{"compound": "SnCo2Ni5", "space_group": "I4/mmm", "method": "WC", "density of states within about 0.2 eV of the Fermi level [states/eV per atom]": 1.012, "spin polarisation near the Fermi level [%]": -51.28, "largest spin moment on one atom [μB]": 1.684}
{"compound": "TaNb2W4Mo", "space_group": "R-3m", "method": "GAM", "density of states within about 0.2 eV of the Fermi level [states/eV per atom]": 0.576}
{"compound": "Ca5Mg4Al", "space_group": "P4/mmm", "method": "M06-SX", "density of states within about 0.2 eV of the Fermi level [states/eV per atom]": 0.491}
{"compound": "Ir2Pd3RuSi3", "space_group": "Amm2", "method": "rVV10", "density of states within about 0.2 eV of the Fermi level [states/eV per atom]": 0.574}
{"compound": "AlB2-type NbB2", "space_group": "P6/mmm", "method": "GGA-PBEsol", "density of states within about 0.2 eV of the Fermi level [states/eV per atom]": 0.330, "mean Fermi velocity [10⁵ m/s]": 8.349, "shear modulus (Hill average) [GPa]": 217.5, "Young's modulus (Hill average) [GPa]": 526.5, "elastic constant C11 [GPa]": 614.6, "elastic constant C12 [GPa]": 130.6, "experimental value": "Young's modulus = 637.43 GPa (293 K)"}
{"compound": "CaAsF", "space_group": "Cmcm", "method": "HSE12", "remark": "doubtful: the k-mesh, or the interpolation on it, may be too coarse", "density of states within about 0.2 eV of the Fermi level [states/eV per atom]": 0.117}
{"compound": "nickeline (NiAs)", "space_group": "P63/mmc", "system": "+2.25% biaxial strain in the (0001) plane, other dimensions held", "method": "WC", "density of states within about 0.2 eV of the Fermi level [states/eV per atom]": 0.643, "mean Fermi velocity [10⁵ m/s]": 5.094}
{"compound": "Mn6CN2", "space_group": "P-31m", "system": "at 10 GPa", "method": "mBEEF", "density of states within about 0.2 eV of the Fermi level [states/eV per atom]": 0.503, "spin polarisation near the Fermi level [%]": 7.89, "largest spin moment on one atom [μB]": 2.454}